Q: What does DFT (PBEsol) give for NaLaTi2O6 (space group #38)?
A: The longest Na bond length in the first coordination shell is 2.848 Å.

Q: What does vdW-DF-cx give for Ga2AlBN4 (space group Cm) (at 1.5 GPa)?
A: The computed band gap is 2.0 eV.